Computed values

## ligand redistribution InHCl2(g) + SiH4(g) → InH2Cl(g) + SiH3Cl(g)
CCSD(T)//ωB97X-D3(BJ) results
remark: not checked against measurements; its basis overbinds saddles with such heavy atoms, so the barrier is probably too low
activation enthalpy ΔH‡ at 298 K for the singlet pathway from isolated reactants: 78.7 kJ mol⁻¹

## zero-bias MIM junction of FE HfO2(001) (Pca2_1) with W(110) on both sides, 8 cation planes thick, bcc W strained to fit the film, abrupt single-domain model, polarization counted from cubic fluorite, with 1/2 N added for each outermost cation at its top interface, polarized away from the top interface
LDA on r2SCAN+rVV10 geometries results
remark: not checked against measurements
top-contact Schottky barrier for electrons minus that of the stoichiometric contact: 0.09 eV

## Ti3SiC2 in P63/mmc, O trapped at a vacancy of C, O next to 6 Ti
DFT (r2SCAN) results
ħω_min of the three O normal modes (frozen host): 52 meV
ħω_2 of O in the frozen host (ω_1 ≤ ω_2 ≤ ω_3): 56 meV
highest vibrational mode energy ħω of O (host atoms fixed): 56 meV

## ordered Mg0.75Cd0.25Te in #215, Ge on the Mg site (Ge(Mg)), an ordered alloy
DD-RSH-CAM results
ZPL position for electron capture by a center of charge +1: 1.91 eV
lattice reorganization energy λ (e⁻ capture, initial q = +1): 0.37 eV
average phonon energy ⟨ħω⟩ for electron trapping at a defect of charge +1: 20 meV
Huang–Rhys factor (lower bound) for electron capture in the +1 charge state: 19.1
classical activation energy for non-radiative electron capture by a centre of charge +1: 1.59 eV
PL band maximum ħω_max for radiative capture of a CBM electron in charge state +1: 1.54 eV

## Ga dangling bond (backed by three As) with Mg in place of the Ga near the interface of Al2O3 on In0.5Ga0.5As(110), 0.8 Å into the In0.5Ga0.5As from interface 2, the lower (110) face of In0.5Ga0.5As against Al2O3
DFT (r2SCAN) results
remark: one site in one model; not checked against measurements
passivation reaction energy (negative if exothermic) exchanging atoms with hcp Mg and α-Ga (Fermi level at mid-gap of In0.5Ga0.5As): -0.46 eV

## Al_ads on the Se surface of free-standing monolayer 2H-WSSe (Janus)
dielectric-dependent range-separated hybrid r2SCAN results
remark: a charge is only barely stable
lowest-energy charge state for a mid-gap Fermi level: 1 e
upper limit of the stable charge-state range: 1 e
most negative stable charge state: -1 e

## zinc-blende GaSb, vacancy-Ga pair (Va(Sb)–Ga(Sb)), in its lowest form at each charge
DFT (r2SCAN) results
remark: one charge would lose its carrier to a band; not checked against measurements
(0/1−) defect level above the top of the valence band: -0.07 eV
pressure derivative of the (0/-1) level position above the valence-band maximum: -2 meV/GPa
pressure coefficient of the (0/-1) transition level relative to the conduction band, as depth below the CBM: 144 meV/GPa

## amorphous In-Ga-O with In:Ga = 3:1, In atom (bonded to 5 O; 2.68 Å from the defect) at interstitial H (charge +1; as a hydroxyl; nearest metals In at 2.7 Å, In at 2.7 Å, In at 2.8 Å, Ga at 3.1 Å and In at 3.5 Å)
DFT (r2SCAN) results
remark: such values missed their lab check, which had only other elements; a learned potential made the glass
¹¹⁵In nuclear quadrupole coupling constant (C_Q): 122 MHz
EFG asymmetry parameter η: 0.87

## Si(001)-(2×1) surface terminated with hydrogen except at the reaction site, band of the scissor of SiH2 bonded to two Si (one mode per cell) at the reacting site after the step Si2H6(g) → Si2H5* + H* (at the two atoms of one dimer (bare Si and bare Si)), 2.4 nm² cell
r2SCAN+rVV10 results
remark: not checked against measurements; the product may have lower forms
IR intensity per cell with the field normal to the surface: 11 km/mol

## AlN in #186, primary Al recoil, wurtzite structure, bonded to 4 N, 192-atom cell at 0 K, kicked about 3° off [0001], 3° from pointing at a bonded neighbour, on a line that passes 0.1 Å from the N atom 1.9 Å ahead
r2SCAN molecular dynamics results
max. KE of any other atom (E_PKA = 11.9 eV): 6.2 eV
max. KE of any other atom (E_PKA = 14.3 eV): 7.8 eV
max. KE of any other atom (E_PKA = 17.2 eV): 9.8 eV
max. KE of any other atom (E_PKA = 20.6 eV): 12.2 eV
max. KE of any other atom (E_PKA = 24.8 eV): 15.2 eV
max. KE of any other atom (E_PKA = 29.7 eV): 18.8 eV

## Si0.5Ge0.5(100) 2×1 with a single F bonded to each dimer atom, etch step F2(g) → F (on a further Ge and a further Si) + F (on the site's own Si), with the surface's Ge-Si parted (the first reaction of F2 near the Si-Ge dimer bond of (*Ge)2(*GeF)SiF), near the site: one Ge atom starts bonded to F at 1.74, Si at 2.40, Si at 2.41, Si at 2.46 Å, 1.22 nm² cell
rev-vdW-DF2//r2SCAN+rVV10 results
remark: not checked against measurements; one random arrangement of the alloy
adsorption energy of the reactant in the initial state, negative when bound: -0.13 eV
product energy with respect to the separated reactants: -6.68 eV

## gas-phase dissociative ionization e⁻ + Ti(C5Me5)H3 → Ti(C5Me5)H2⁺ + H + 2 e⁻
r2SCAN-D4//ωB97X-D3(BJ) results
remark: not checked against measurements
0 K thermochemical limit for the reaction: 8.80 eV

## reaction AlH(CH3)2* → AlH(CH3)* + CH3* on Al-terminated γ-TiAl(110) precovered with 10.2 CH3 per nm², 1.37 nm² cell
harmonic transition-state theory on optB88-vdW//rev-vdW-DF2 results
remark: the same calculation in rev-vdW-DF2 missed its lab check on clean surfaces' barriers; the layer has a lower arrangement that the search missed; the surface itself rearranges; the layer rearranges into a higher form than its reference, and a lower one may exist; may include a further rebuilding of the surface; may be too fast, as any rise to the separated fragments isn't counted
decadic logarithm of the reactive sticking coefficient at 300 °C in the absence of blocking by the layer: -28.0

## Sn on B's site beside O on N's site in free-standing monolayer h-BN
rev-vdW-DF2 results
remark: depends on the cell's size; not checked against measurements
formation energy when neutral (from α-Sn, O2 gas, α-B and N2 gas): 2.01 eV

## gas-phase protolytic ligand exchange between Al(CH3)2Cl and HN(CH3)2 forming Al(N(CH3)2)(CH3)Cl and CH4
ωB97M-V//ωB97X-D3(BJ) results
Δ_rH(298 K): -93.8 kJ mol⁻¹
reaction Gibbs energy Δ_rG at 100 °C and 1 bar: -79.5 kJ mol⁻¹
reaction Gibbs energy Δ_rG at 200 °C and 1 bar: -75.7 kJ mol⁻¹
reaction Gibbs energy Δ_rG at 300 °C and 1 bar: -71.9 kJ mol⁻¹
reaction Gibbs energy Δ_rG at 400 °C and 1 bar: -68.0 kJ mol⁻¹

## trisilylamine adsorbed on hydroxylated β-Ga2O3(010), with 5.8 terminal OH and 5.8 bridging OH per nm², coverage 0.73 per nm², intact
r2SCAN+rVV10 results
shortest non-bonded adsorbate H to surface Ga distance: 2.23 Å
maximum adsorption-induced Si–H bond length change: -0.010 Å
maximum adsorption-induced Si–N bond length change: 0.010 Å